Calculated properties

amorphous mixed oxide of indium, gallium and zinc in the atomic proportions 5:1:3, O vacancy holding one H (charge +1) by r2SCAN (remark: not checked against measurements; a learned potential made the glass; with the core hole its sign may differ; some sites aren't minima in HSE06; some sites include a lasting rearrangement of the glass) -> scatter (1σ) of the initial-state O 1s binding-energy shift (among 18 sites, each averaged over the O within 4 Å of the defect, relative to the same atoms without it) 0.08 eV